DFT results

Calculations on a freestanding [0001]-oriented nanowire, 0.59 nm in diameter, of MoP (space group P-6m2, no. 187) (6 atoms per unit cell, composition Mo3P3) with RPBE on rescaled r2SCAN geometries (remark: this method missed its lab check on elements' work functions) yield a work function of 4.06 eV.
Calculations on an O atom (bonded to 3 In and 1 Zn; 3.23 Å from the defect) at interstitial H (charge -1; as a hydroxyl; nearest metals In at 2.6 Å, In at 2.7 Å, In at 2.7 Å, Zn at 2.8 Å and Ga at 2.9 Å) in a-InGaZnO (In:Ga:Zn = 5:1:6) with HSE06 on r2SCAN geometries (remark: such values missed their lab check; a learned potential made the glass; metals trap two of the electrons, and in HSE06 such forms are almost never as stable as charge +1; includes a lasting rearrangement of the glass) yield a ¹⁷O quadrupolar coupling constant C_Q of -2.72 MHz.
Calculations on the (101) surface plane of Ni2Si (space group Pnma, no. 62) (outer planes as cut: Si/Si/Ni/Ni at depths of 0.0/0.8/1.1/1.4 Å, axes: 5.0 × 3.7 × 7.0 Å) with RPBE//rev-vdW-DF2 (remark: not checked against measurements) yield a work function Φ of 4.56 eV. As measured, Ni2Si (Pnma) has a work function of 4.94 eV.
With HSE06 on r2SCAN geometries, we obtain for an O atom (bonded to 1 In, 1 Ga and 1 Zn; to 2 In, 1 Ga and 1 Zn without the defect; 2.59 Å from the defect) at an O vacancy holding one H (charge +1; as H on metal; the missing O was bonded to 2 Ga and 1 Zn; nearest metals Ga at 1.7 Å, Zn at 1.8 Å, Ga at 2.8 Å, Zn at 3.4 Å and Ga at 3.7 Å) in reduced-density amorphous InGaZnO4 (ρ = 5.24 g cm⁻³) (remark: such values missed their lab check; a learned potential made the glass; the structure isn't a minimum in HSE06; includes a lasting rearrangement of the glass) a ¹⁷O quadrupolar coupling constant C_Q of 5.40 MHz.